Within HSE06 hybrid DFT, silicon monoselenide (SiSe) [I4₁/amd] is found to have a magnetic moment per atom of 0.0 μ_B/atom.